Simulation summary

Within r²SCAN+rVV10, Ba3CuU2S9 in Cm is found to have an electrons per atom (filled shells, Ba 5p) of 6.0, a band centre from the valence band top (filled shells, Ba 5p) of -12.83 eV, an electrons per atom (filled shells, Cu 3d) of 9.5, a band centre from the valence band top (filled shells, Cu 3d) of -2.79 eV, an electrons per atom (filled shells, U 6d) of 2.9 and an electrons per atom (filled shells, U 5f) of 2.9.
CrMnPtGa in F-43m was studied in r²SCAN, where its electrons per atom (filled shells, Ga 4s) equals 1.2, its band centre from the Fermi level (filled shells, Ga 4s) equals -7.62 eV, its electrons per atom (filled shells, Ga 4p) equals 2.7 and its band centre from the Fermi level (filled shells, Ga 4p) equals -4.04 eV.